Calculated properties

* CaLiN (Pnma), ion: Li, by: vacancy, directions: 1: a learned potential (on structures that it relaxed and DFT didn't) E_m(V_Li) along the lowest-barrier path (MLIP) 0.00 eV